With r2SCAN+D3(BJ), we obtain for C4H21NO6 (P21/m, no. 11) (at 0.5 GPa) (remark: without LO-TO splitting) a top optical phonon of 3443 cm-1.